DFT results

an N dangling bond (backed by three Ga) near the interface of HfO2 on GaN(0001), 1.1 Å into the GaN from interface 2, the N face, (000-1), of GaN against HfO2, total charge +1, reaction: among the atoms of N-H + H on an anion, a step that breaks N-H, Hf-O, O-H and Hf-H and forms N-Hf, N-H, O-Hf, O-H and Hf-O; hybrid DFT (HSE06) (remark: one path at one site in one model; may include a change elsewhere in the stack; not checked against measurements); EIS relative to isolated DB⁰ + H2(g) + h⁺ at the GaN VBM: -3.91 eV
N(Si)2(Ga) dangling-bond defect near the interfaces of Si3N4 with the polar faces of GaN, 1.1 Å into the amorphous Si3N4 from interface 1, the Ga face, (0001), of GaN against Si3N4, total charge +1, reaction: N-H + H on an anion → bare N + H2; HISS (remark: one path at one site in one model; not checked against measurements); EIS relative to isolated DB⁰ + H2(g) + h⁺ at the GaN VBM: -4.03 eV
•N≡Ga3 center near the interface of Al2SiO5 on GaN(0001), 1.1 Å into the GaN from interface 2, the N face, (000-1), of GaN against Al2SiO5, total charge +1, reaction: among the atoms of N-H + H on an anion, a step that breaks N-H, Al-O, O-H, O-Al, Al-O and Al-O and forms N-H, Al-O, O-Al, Al-O, O-Al and O-H; hybrid DFT (HSE06) (remark: one path at one site in one model; an end point may not be fully relaxed; the path dips below its start; not checked against measurements); EIS relative to isolated DB⁰ + H2(g) + h⁺ at the GaN VBM: -3.46 eV